When a 5-atom Fe cluster on monolayer MoS2 (lowest form found, unreacted with the surface) is calculated with DFT (PBEsol) (remark: the same calculation in r2SCAN+rVV10 missed its lab check; rests on an intact structure that is metastable against reacting with the surface), the energy gain per atom on clustering of isolated adatoms (positive if clustering is favourable) is 0.82 eV, the reaction energy for cluster(N) → cluster(N−1) + isolated adatom, all adsorbed is 1.11 eV, the excess energy per atom relative to the bulk metal is 1.96 eV, the per-atom atomisation energy of the adsorbed cluster into gas-phase atoms, leaving the clean slab is 3.70 eV and the fragmentation energy into adsorbed clusters of 3 and 2 atoms is 2.11 eV.
When Cu4 supported on H-capped Si(111), with a single H atom per top-layer Si atom (lowest form found, unreacted with the surface) is calculated with HSE06+D3(BJ)//r2SCAN+rVV10 (remark: the same calculation in r2SCAN+rVV10 missed its lab check; an atom lies within the surface; includes the cost of raising sunken adatoms to the surface; rests on an intact structure that is metastable against reacting with the surface), the energy gain per atom on clustering of isolated adatoms (positive if clustering is favourable) is 0.38 eV.
When Rh6 adsorbed on single-layer 1T-SnS$_2$ (lowest form found, unreacted with the surface) is calculated with HSE06+D3(BJ)//r2SCAN+rVV10 (remark: the same calculation in r2SCAN+rVV10 missed its lab check; a larger cell may hold a lower, longer shape; rests on an intact structure that is metastable against reacting with the surface), the energy gain per atom on clustering of isolated adatoms (positive if clustering is favourable) is -0.39 eV, the per-atom atomisation energy of the adsorbed cluster into gas-phase atoms, leaving the clean slab is 3.86 eV and the fragmentation energy into adsorbed clusters of 4 and 2 atoms is 1.28 eV.
When the clean InP(110) surface with an adsorbed Ag_2 cluster (lowest form found, unreacted with the surface) is calculated with rev-vdW-DF2 (remark: the same calculation in r2SCAN+rVV10 missed its lab check), the energy gain per atom on clustering of isolated adatoms (positive if clustering is favourable) is 0.48 eV, the reaction energy for cluster(N) → cluster(N−1) + isolated adatom, all adsorbed is 0.96 eV, the excess energy per atom relative to the bulk metal is 0.59 eV and the per-atom atomisation energy of the adsorbed cluster into gas-phase atoms, leaving the clean slab is 2.18 eV.
When 2-atom Rh cluster on the Cu(111) surface (lowest form found, unreacted with the surface) is calculated with DFT (PBEsol) (remark: the same calculation in r2SCAN+rVV10 missed its lab check), the energy gain per atom on clustering of isolated adatoms (positive if clustering is favourable) is 0.52 eV, the reaction energy for cluster(N) → cluster(N−1) + isolated adatom, all adsorbed is 1.04 eV, the excess energy per atom relative to the bulk metal is 1.97 eV and the per-atom atomisation energy of the adsorbed cluster into gas-phase atoms, leaving the clean slab is 4.70 eV.
When a 6-atom Cu cluster on bare rutile TiO2(110) (lowest form found, unreacted with the surface) is calculated with DFT (PBEsol) (remark: the same calculation in r2SCAN+rVV10 missed its lab check; depends on the slab's thickness), the energy gain per atom on clustering of isolated adatoms (positive if clustering is favourable) is 0.65 eV, the reaction energy for cluster(N) → cluster(N−1) + isolated adatom, all adsorbed is 0.58 eV, the excess energy per atom relative to the bulk metal is 1.28 eV, the per-atom atomisation energy of the adsorbed cluster into gas-phase atoms, leaving the clean slab is 2.80 eV, the fragmentation energy into adsorbed clusters of 4 and 2 atoms is 1.50 eV and the fragmentation energy into adsorbed clusters of 3 and 3 atoms is 1.35 eV.
When the W_2 cluster on H-terminated Si$_{0.5}$Ge$_{0.5}$(100)-(2×1) (one H per dimer atom) (lowest form found, including any reaction with the surface) is calculated with HSE06+D3(BJ)//r2SCAN+rVV10 (remark: the same calculation in r2SCAN+rVV10 missed its lab check; it reacts with the surface, and a lower structure may well be missing), the energy gain per atom on clustering of isolated adatoms (positive if clustering is favourable) is 1.38 eV and the per-atom atomisation energy of the adsorbed cluster into gas-phase atoms, leaving the clean slab is 5.39 eV.
When a 5-atom Au cluster on Ru(0001), with a full layer of H in fcc hollows (lowest form found, unreacted with the surface) is calculated with DFT (PBEsol) (remark: the same calculation in r2SCAN+rVV10 missed its lab check; rests on an intact structure that is metastable against reacting with the surface), the energy gain per atom on clustering of isolated adatoms (positive if clustering is favourable) is 0.64 eV, the reaction energy for cluster(N) → cluster(N−1) + isolated adatom, all adsorbed is 0.57 eV, the excess energy per atom relative to the bulk metal is 0.82 eV, the per-atom atomisation energy of the adsorbed cluster into gas-phase atoms, leaving the clean slab is 2.91 eV and the fragmentation energy into adsorbed clusters of 3 and 2 atoms is 1.40 eV.
When a 4-atom Al cluster on hydroxylated α-Al2O3(0001), with 15.3 bridging OH per nm² (lowest form found, unreacted with the surface) is calculated with HSE06+D3(BJ)//r2SCAN+rVV10 (remark: the same calculation in r2SCAN+rVV10 missed its lab check; may include a change of the surface itself), the energy gain per atom on clustering of isolated adatoms (positive if clustering is favourable) is 0.83 eV, the per-atom atomisation energy of the adsorbed cluster into gas-phase atoms, leaving the clean slab is 2.27 eV and the fragmentation energy into adsorbed clusters of 2 and 2 atoms is 2.50 eV.
When a 2-atom Au cluster on bare WC(0001), ending in W (lowest form found, unreacted with the surface) is calculated with DFT (PBEsol) (remark: the same calculation in r2SCAN+rVV10 missed its lab check), the energy gain per atom on clustering of isolated adatoms (positive if clustering is favourable) is 0.01 eV, the reaction energy for cluster(N) → cluster(N−1) + isolated adatom, all adsorbed is 0.02 eV, the excess energy per atom relative to the bulk metal is -0.32 eV and the per-atom atomisation energy of the adsorbed cluster into gas-phase atoms, leaving the clean slab is 4.06 eV.
We ran rev-vdW-DF2 on a 2-atom Pt cluster on monolayer WSe2 (lowest form found, unreacted with the surface) (remark: the same calculation in r2SCAN+rVV10 missed its lab check; the flat form isn't level) and found that its energy gain per atom on clustering of isolated adatoms (positive if clustering is favourable) is 0.23 eV, its reaction energy for cluster(N) → cluster(N−1) + isolated adatom, all adsorbed is 0.46 eV and its excess energy per atom relative to the bulk metal is 3.00 eV.
When a 6-atom Bi cluster on bare monoclinic HfO2(-111) (lowest form found, unreacted with the surface) is calculated with rev-vdW-DF2 (remark: the same calculation in r2SCAN+rVV10 missed its lab check), the energy gain per atom on clustering of isolated adatoms (positive if clustering is favourable) is 1.39 eV, the reaction energy for cluster(N) → cluster(N−1) + isolated adatom, all adsorbed is 1.73 eV, the per-atom atomisation energy of the adsorbed cluster into gas-phase atoms, leaving the clean slab is 2.46 eV, the fragmentation energy into adsorbed clusters of 4 and 2 atoms is 0.67 eV and the fragmentation energy into adsorbed clusters of 3 and 3 atoms is 1.00 eV.
We ran DFT (PBEsol) on the clean MgO(100) surface with an adsorbed W_3 cluster (lowest form found, unreacted with the surface) (remark: the same calculation in r2SCAN+rVV10 missed its lab check; a lower structure may have been missed; the flat form isn't level) and found that its energy gain per atom on clustering of isolated adatoms (positive if clustering is favourable) is 3.03 eV, its reaction energy for cluster(N) → cluster(N−1) + isolated adatom, all adsorbed is 4.44 eV, its excess energy per atom relative to the bulk metal is 4.47 eV and its per-atom atomisation energy of the adsorbed cluster into gas-phase atoms, leaving the clean slab is 4.68 eV.
When 3-atom Rh cluster on α-cristobalite SiO$_2$(101) with 4.9 Cl per 100 Å² (lowest form found, unreacted with the surface) is calculated with DFT (PBEsol) (remark: the same calculation in r2SCAN+rVV10 missed its lab check; rests on an intact structure that is metastable against reacting with the surface; a cluster reacted with the surface in this method; the flat form may be barely stable, or a saddle; the heaped form may be barely stable, or a saddle), the energy gain per atom on clustering of isolated adatoms (positive if clustering is favourable) is 0.72 eV, the reaction energy for cluster(N) → cluster(N−1) + isolated adatom, all adsorbed is 1.39 eV, the excess energy per atom relative to the bulk metal is 3.70 eV and the per-atom atomisation energy of the adsorbed cluster into gas-phase atoms, leaving the clean slab is 2.98 eV.
When Pt_3 on clean β-Mo$_2$N(001) (lowest form found, unreacted with the surface) is calculated with r2SCAN+rVV10 (remark: this method missed its lab check; rests on an intact structure that is metastable against reacting with the surface; the slab's magnetism may be an artefact; the flat form isn't level), the energy gain per atom on clustering of isolated adatoms (positive if clustering is favourable) is -0.22 eV, the reaction energy for cluster(N) → cluster(N−1) + isolated adatom, all adsorbed is 0.82 eV, the excess energy per atom relative to the bulk metal is 0.20 eV and the per-atom atomisation energy of the adsorbed cluster into gas-phase atoms, leaving the clean slab is 5.91 eV.
When Cu_2 on clean β-Si$_3$N$_4$(0001) (lowest form found, unreacted with the surface) is calculated with rev-vdW-DF2 (remark: the same calculation in r2SCAN+rVV10 missed its lab check; the surface is metastable, as it has a lower form), the energy gain per atom on clustering of isolated adatoms (positive if clustering is favourable) is 0.18 eV, the reaction energy for cluster(N) → cluster(N−1) + isolated adatom, all adsorbed is 0.37 eV, the excess energy per atom relative to the bulk metal is 0.30 eV and the per-atom atomisation energy of the adsorbed cluster into gas-phase atoms, leaving the clean slab is 3.30 eV.
We ran HSE06+D3(BJ)//r2SCAN+rVV10 on a 2-atom W cluster on bare wurtzite ZnO(10-10) (lowest form found, unreacted with the surface) (remark: the same calculation in r2SCAN+rVV10 missed its lab check; rests on an intact structure that is metastable against reacting with the surface) and found that its energy gain per atom on clustering of isolated adatoms (positive if clustering is favourable) is 1.48 eV, its reaction energy for cluster(N) → cluster(N−1) + isolated adatom, all adsorbed is 2.95 eV and its per-atom atomisation energy of the adsorbed cluster into gas-phase atoms, leaving the clean slab is 4.22 eV.
When a 5-atom Pt cluster on TiN(111), with a full layer of O in the places of the next N (lowest form found, unreacted with the surface) is calculated with r2SCAN+rVV10 (remark: this method missed its lab check; rests on an intact structure that is metastable against reacting with the surface; an idealized termination), the energy gain per atom on clustering of isolated adatoms (positive if clustering is favourable) is 1.94 eV, the excess energy per atom relative to the bulk metal is 2.38 eV, the per-atom atomisation energy of the adsorbed cluster into gas-phase atoms, leaving the clean slab is 3.73 eV and the fragmentation energy into adsorbed clusters of 3 and 2 atoms is 3.30 eV.
When a 3-atom Sb cluster on bare AlN(10-10) (lowest form found, unreacted with the surface) is calculated with rev-vdW-DF2 (remark: the same calculation in r2SCAN+rVV10 missed its lab check), the energy gain per atom on clustering of isolated adatoms (positive if clustering is favourable) is 0.73 eV, the reaction energy for cluster(N) → cluster(N−1) + isolated adatom, all adsorbed is 0.64 eV and the per-atom atomisation energy of the adsorbed cluster into gas-phase atoms, leaving the clean slab is 3.11 eV.
When Ti_4 cluster on graphene (lowest form found, unreacted with the surface) is calculated with r2SCAN+rVV10 (remark: this method missed its lab check), the energy gain per atom on clustering of isolated adatoms (positive if clustering is favourable) is 1.29 eV, the reaction energy for cluster(N) → cluster(N−1) + isolated adatom, all adsorbed is 1.80 eV, the excess energy per atom relative to the bulk metal is 2.11 eV, the per-atom atomisation energy of the adsorbed cluster into gas-phase atoms, leaving the clean slab is 2.76 eV and the fragmentation energy into adsorbed clusters of 2 and 2 atoms is 2.16 eV.
We ran r2SCAN+rVV10 on the clean Ta-terminated θ-TaN(0001) surface with an adsorbed Ti_4 cluster (lowest form found, unreacted with the surface) (remark: this method missed its lab check; the program warned about an electronic state; the slab's magnetism may be an artefact) and found that its energy gain per atom on clustering of isolated adatoms (positive if clustering is favourable) is -0.14 eV, its reaction energy for cluster(N) → cluster(N−1) + isolated adatom, all adsorbed is -0.28 eV, its excess energy per atom relative to the bulk metal is -0.22 eV, its per-atom atomisation energy of the adsorbed cluster into gas-phase atoms, leaving the clean slab is 5.09 eV and its fragmentation energy into adsorbed clusters of 2 and 2 atoms is 0.56 eV.
When a 6-atom Pt cluster on W(110) (lowest form found, unreacted with the surface) is calculated with DFT (PBEsol) (remark: the same calculation in r2SCAN+rVV10 missed its lab check), the energy gain per atom on clustering of isolated adatoms (positive if clustering is favourable) is 0.22 eV, the reaction energy for cluster(N) → cluster(N−1) + isolated adatom, all adsorbed is 0.29 eV, the excess energy per atom relative to the bulk metal is -0.89 eV, the fragmentation energy into adsorbed clusters of 4 and 2 atoms is 0.52 eV and the fragmentation energy into adsorbed clusters of 3 and 3 atoms is 0.54 eV.
We ran HSE06+D3(BJ)//r2SCAN+rVV10 on a 6-atom Cu cluster on bare α-MoO3(010) (lowest form found, unreacted with the surface) (remark: the same calculation in r2SCAN+rVV10 missed its lab check; may include a change of the surface itself; the program warned about an electronic state) and found that its energy gain per atom on clustering of isolated adatoms (positive if clustering is favourable) is 0.17 eV, its per-atom atomisation energy of the adsorbed cluster into gas-phase atoms, leaving the clean slab is 2.46 eV and its fragmentation energy into adsorbed clusters of 4 and 2 atoms is -0.08 eV.
We ran r2SCAN+rVV10 on 4-atom Sb cluster on the Mo(110) surface (lowest form found, unreacted with the surface) (remark: this method missed its lab check; a much lower form may have been missed) and found that its energy gain per atom on clustering of isolated adatoms (positive if clustering is favourable) is -0.23 eV, its reaction energy for cluster(N) → cluster(N−1) + isolated adatom, all adsorbed is -0.46 eV, its per-atom atomisation energy of the adsorbed cluster into gas-phase atoms, leaving the clean slab is 4.63 eV and its fragmentation energy into adsorbed clusters of 2 and 2 atoms is -0.47 eV.